DFT results

AM05 gives orthorhombic Zr2NbMoN4 (Pmm2) a theoretical band-gap energy of 0.00 eV.

SevenNet-l3i5 (machine-learned potential) gives monoclinic Cs2Ga2As2O (C2/m) (remark: without LO-TO splitting) an ω_max(Γ) of 443 cm^-1.

PET-OMat-S (machine-learned potential) gives orthorhombic LaYRhPd (Amm2) (remark: without LO-TO splitting) an ω_max(Γ) of 155 cm^-1.

DFT (LDA) predicts that TiAs (P63/mmc) has an average DOS within approximately ±0.2 eV of the Fermi level of 0.414 states/eV per atom.

DFT-r2SCAN predicts that tetragonal Li2CdI4 (P-42m) has a lowest q = 0 optical phonon frequency ν_opt (minus sign if imaginary) of 39.83 cm^-1, a relative permittivity ε_r (electronic contribution, averaged over directions) of 3.461, a long-wavelength refractive index n_∞ averaged over polarisation directions of 1.860 and a birefringence Δn (n_e − n_o) of 0.004.

DFT-HSE06 predicts that LaCuAl2Ga (I4mm) (+3% biaxial strain in the (001) plane, other dimensions held) (remark: without LO-TO splitting) has an ω_max(Γ) of 261 cm^-1.

r²SCAN+D3(BJ)-ATM gives orthorhombic Ti3C (Cmmm) an atomic volume of 14.3 Å³/atom.

DFT-HSE06 gives trigonal BaZnO2 (barium zincate) (P3121) a theoretical minimum direct band gap of 3.959 eV.

LAK predicts that Cd2SiO4 (P-3m1) has a theoretical minimum direct band gap of 1.980 eV.

PET-OMat-S (machine-learned potential) predicts that trigonal Ce2N2Se (P-3m1) (-1% equibiaxial strain in (0001)) has a lowest q = 0 optical phonon frequency ν_opt (minus sign if imaginary) of 113.6 cm^-1.

DFT-PBEsol gives orthorhombic Ta3WCo2 (Fmm2) a θ_D^el of 339.9 K.

PBEsol+DMFT predicts that tetragonal Zr2PdSb3 (P-4m2) has a maximum long-time d-shell magnetic moment in the paramagnetic phase of 0.013 μ_B, a max. d-shell μ_inst of 0.752 μ_B and a ratio of the quasiparticle effective mass to the band mass of 1.007.

DFT-PBEsol gives Ba3SrAu2O4I2 (Cm) (remark: doubtful) a m_e* of 0.60 m_0.

rVV10 gives monoclinic Bi2Se3 (bismuth(III) selenide) (C2/m) a maximum zone-centre vibrational frequency of the computational cell of 169.3 cm^-1.

r²SCAN+D3(BJ)-ATM gives Al2Si2O7 (C2/m) a ΔH_f of -3.10 eV atom⁻¹. When Al2Si2O7 (metakaolinite) is measured, the formation enthalpy is -3341 kJ/mol (298 K).

DFT-HSE06 gives orthorhombic Pb4SSe2Te (Pmm2) a hole eff. mass (directional harmonic avg.) of 0.156 m_0.

DFT-r2SCAN gives K2MgH3F (Immm) (at 6 GPa) a lowest q = 0 optical phonon frequency ν_opt (minus sign if imaginary) of 129.3 cm^-1, a relative permittivity ε_r (electronic contribution, averaged over directions) of 2.707 and a long-wavelength refractive index n_∞ averaged over polarisation directions of 1.645.

PET-MAD-S 1.6 (machine-learned potential) gives tetragonal MgCdSi2P4 (I-4) (+1.2% equibiaxial strain in (001)) an elastic strain energy of 1.790 meV atom⁻¹ and a mean in-plane stress (negative in compression) of 1.094 GPa.

SevenNet-l3i5 (machine-learned potential) gives tetragonal Al4NAs2Bi (I-4) an atomic volume of 21.1 Å³/atom.

DFT-HSE06 gives rhombohedral CaZrN2 (R-3m) a theoretical band-gap energy of 1.40 eV.

rVV10 predicts that rhombohedral Y2GeBr2 (R-3m) has a lowest q = 0 optical phonon frequency ν_opt (minus sign if imaginary) of 74.27 cm^-1.

DFT-HSE06 predicts that rhombohedral LaAgSeTe (R-3m) has a theoretical minimum direct band gap of 2.288 eV and a hole eff. mass (directional harmonic avg.) of 0.667 m_0.

DFT-PBEsol predicts that rhombohedral CsCu2BiCl6 (R-3) has a theoretical minimum direct band gap of 2.064 eV.

DFT-PBEsol predicts that TiVGaAl (Pmmm) has a ΔH_f of -0.35 eV atom⁻¹.